Computed values

When Pd5AuIn4 in P4/mmm (under biaxial strain of +2% in the (100) plane) is calculated with DFT (PBEsol), the mean atomic volume is 16.9 Å³ per atom. When Ga5Al3TeSe7 in P3m1 (-2.25% biaxial strain in the (0001) plane, other dimensions held) is calculated with HSE06+D3, the calculated bandgap energy is 0.81 eV. We ran DFT (PBEsol) on Ag2Al in Cmmm (ε_[010] = +0.5%, uniaxial) and found that its mean atomic volume is 16.1 Å³ per atom. We ran MS-PBEl on VCrP8 in C2 (in the unit cell of TiCrP8) and found that its calculated bandgap energy is 0.00 eV. We ran r2SCAN meta-GGA on PbHgSe2 in Pmc21 and found that its direction-averaged hole mass mh (harmonic mean) is 0.575 m_0 and its median optical excitation energy is 3.930 eV. We ran HSE06 hybrid DFT on CaB4O7 in Cmcm (under biaxial strain of +1.2% in the (001) plane) and found that its calculated bandgap energy is 8.59 eV. We ran r²SCAN+D3(BJ) on C9H6FeO8 in P-1 (P = 1.5 GPa) (remark: without LO-TO splitting) and found that its highest optical phonon frequency at Γ is 3211 cm⁻¹. We ran r2SCAN meta-GGA on Si2CSn in Pmm2 (P = 4.5 GPa) (remark: doubtful: the average over energy may be far from the value at the Fermi level itself, and can even change the other way) and found that its D(E) averaged from about 0.2 eV below to about 0.2 eV above EF is 0.379 states/eV per atom. When Mo2Ir3Co3 in Pm (+1.5% uniaxial strain along [100], other dimensions held) is calculated with r2SCAN meta-GGA, the D(E) averaged from about 0.2 eV below to about 0.2 eV above EF is 0.464 states/eV per atom, the near-EF spin polarization is 16.37 %, the highest spin magnetic moment among all atomic sites is 1.468 μB, the strain energy Es is 3.977 meV atom⁻¹ and the uniaxial normal stress (compression negative) is 6.677 GPa. When RbFeF6 in R-3m (spin spiral with a rotation angle of 120°) is calculated with DFT (PBEsol), the highest spin magnetic moment among all atomic sites is 2.296 μB and the total energy with respect to the ferromagnetically initialised state is -3.370 meV per Fe atom. We ran DFT (PBEsol) on Cd2Al3GaSe8 in C2 and found that its direction-averaged hole mass mh (harmonic mean) is 0.387 m_0. We ran DFT (PBEsol) on Pb2Sn2SeS3 in Cmmm (ε_[001] = +1%, uniaxial) and found that its mean atomic volume is 25.4 Å³ per atom. We ran GFN1-xTB (tight binding) on Ga5NAs4 in Imm2 and found that its Hill shear modulus is 32.63 GPa, its isotropic Young's modulus in the Voigt–Reuss–Hill (VRH) scheme is 83.11 GPa, its polycrystalline Poisson's ratio ν (Hill average) is 0.274, its theoretical Vickers hardness (Hv, empirical model) is 4.926 GPa, its aggregate compressional wave velocity VP is 4.505 km s⁻¹ and its transverse sound velocity vt of the polycrystalline aggregate is 2.515 km s⁻¹. When Sr2Ca3Ni2 in C2/m (in the unit cell of Sr2Ca3Pt2) is calculated with PET-OMat-S (machine-learned potential), the Hill shear modulus is 12.68 GPa, the isotropic Young's modulus in the Voigt–Reuss–Hill (VRH) scheme is 32.10 GPa, the polycrystalline Poisson's ratio ν (Hill average) is 0.266, the aggregate compressional wave velocity VP is 3.583 km s⁻¹, the transverse sound velocity vt of the polycrystalline aggregate is 2.023 km s⁻¹ and the ΘD (elastic) is 211.9 K. When RhIn3 in Pnma is calculated with MACE-MPA-0 (machine-learned potential), the Hill shear modulus is 30.13 GPa, the isotropic Young's modulus in the Voigt–Reuss–Hill (VRH) scheme is 80.39 GPa, the ΔE relative to P42/mnm is 15.00 meV atom⁻¹, the polycrystalline Poisson's ratio ν (Hill average) is 0.334, the aggregate compressional wave velocity VP is 3.723 km s⁻¹ and the transverse sound velocity vt of the polycrystalline aggregate is 1.859 km s⁻¹. When Fe5B2 in C2/c is calculated with r2SCAN meta-GGA (remark: doubtful), the mean atomic volume is 9.7 Å³ per atom.